When Nb2AlC MAX phase (P63/mmc) (compare: mixture) is calculated with PBEsol against the same mixture, the energy in PBEsol above the mixture of its competing phases is -22 meV per atom. We ran PBEsol against the same mixture on MgRh2H6 (I4/mmm) (compare: mixture) and found that its energy in PBEsol above the mixture of its competing phases is 100 meV per atom. We ran PBEsol against the same mixture on VCuCs2S4 (Fddd) (compare: mixture) and found that its energy in PBEsol above the mixture of its competing phases is -26 meV per atom. When CaPt(CN)2 (Amm2) (compare: mixture) is calculated with PBEsol against the same mixture, the energy in PBEsol above the mixture of its competing phases is 309 meV per atom. We ran PBEsol against the same mixture on ThInNa3O5 (Cm) (compare: mixture) and found that its energy in PBEsol above the mixture of its competing phases is 62 meV per atom. We ran PBEsol against the same mixture on ReTa3S6 (P6322) (compare: mixture) and found that its energy in PBEsol above the mixture of its competing phases is 34 meV per atom. We ran PBEsol against the same mixture on Li2CdCl4 (P21/m) (compare: mixture) and found that its energy in PBEsol above the mixture of its competing phases is 39 meV per atom. When Ba2La3As4 (R-3m) (compare: mixture) is calculated with PBEsol against the same mixture, the energy in PBEsol above the mixture of its competing phases is 32 meV per atom. We ran PBEsol against the same mixture on demicheleite-(Cl) (BiSCl) (Pnma) (compare: mixture) and found that its energy in PBEsol above the mixture of its competing phases is -32 meV per atom. We ran PBEsol against the same mixture on PdBe2S3 (P42/mmc) (compare: mixture) and found that its energy in PBEsol above the mixture of its competing phases is 28 meV per atom. We ran PBEsol against the same mixture relaxed again on Ir2Er6CaPo2 (Imm2) (compare: mixture) and found that its energy in PBEsol above the mixture of its competing phases is 60 meV per atom. We ran PBEsol against the same mixture on cubic calcium hexafluorozirconate (compare: mixture) and found that its energy in PBEsol above the mixture of its competing phases is -4 meV per atom. We ran PBEsol against the same mixture on Zn2Rh4KP2 (P4/mmm) (compare: mixture) and found that its energy in PBEsol above the mixture of its competing phases is 54 meV per atom. When PtLa2Ge6 (Amm2) (compare: mixture) is calculated with PBEsol against the same mixture, the energy in PBEsol above the mixture of its competing phases is 59 meV per atom. When Zr5Al3B (P63/mcm) (compare: mixture) is calculated with PBEsol against the same mixture, the energy in PBEsol above the mixture of its competing phases is 62 meV per atom. When ZnTiB2O6 (R-3) (compare: mixture) is calculated with PBEsol against the same mixture, the energy in PBEsol above the mixture of its competing phases is 64 meV per atom. We ran PBEsol against the same mixture on CoH3TeO6 (P63) (compare: mixture) and found that its energy in PBEsol above the mixture of its competing phases is 21 meV per atom. When Pb3CaSe4 (Pm-3m) (compare: mixture) is calculated with PBEsol against the same mixture, the energy in PBEsol above the mixture of its competing phases is 9 meV per atom. When Pd3Sb (Fm-3m) (compare: mixture) is calculated with PBEsol against the same mixture, the energy in PBEsol above the mixture of its competing phases is 56 meV per atom. We ran PBEsol against the same mixture on NaYS2 (R-3m) (compare: mixture) and found that its energy in PBEsol above the mixture of its competing phases is -117 meV per atom. We ran PBEsol against the same mixture on GaDy3Ba6O12 (P2/c) (compare: mixture) and found that its energy in PBEsol above the mixture of its competing phases is 28 meV per atom. We ran PBEsol against the same mixture on Hf4Cs2O9 (C2/m) (compare: mixture) and found that its energy in PBEsol above the mixture of its competing phases is 43 meV per atom. We ran PBEsol against the same mixture on Ni5SrSb3 (Cmcm) (compare: mixture) and found that its energy in PBEsol above the mixture of its competing phases is -17 meV per atom. We ran PBEsol against the same mixture on Al3Ni2Sc (P6/mmm) (compare: mixture) and found that its energy in PBEsol above the mixture of its competing phases is 40 meV per atom. When Cu3ScAl4O12 (Im-3) (compare: mixture) is calculated with PBEsol against the same mixture, the energy in PBEsol above the mixture of its competing phases is 36 meV per atom. When Cd2SnS4 (Imma) (compare: mixture) is calculated with PBEsol against the same mixture, the energy in PBEsol above the mixture of its competing phases is 36 meV per atom. We ran PBEsol against the same mixture on GaNi3Li4Ge2 (R3m) (compare: mixture) and found that its energy in PBEsol above the mixture of its competing phases is 23 meV per atom. When IrThGe (Pnma) (compare: mixture) is calculated with PBEsol against the same mixture, the energy in PBEsol above the mixture of its competing phases is -25 meV per atom. When CoMgIO6 (P312) (compare: mixture) is calculated with PBEsol against the same mixture, the energy in PBEsol above the mixture of its competing phases is -43 meV per atom. When PbHfO3 (lead hafnate) (R3c) (compare: mixture) is calculated with PBEsol against the same mixture, the energy in PBEsol above the mixture of its competing phases is 13 meV per atom. When NaLi(N3)2 (C2/m) (compare: mixture) is calculated with PBEsol against the same mixture, the energy in PBEsol above the mixture of its competing phases is 30 meV per atom. We ran PBEsol against the same mixture on NiLu2Ge3 (P6/mmm) (compare: mixture) and found that its energy in PBEsol above the mixture of its competing phases is 65 meV per atom.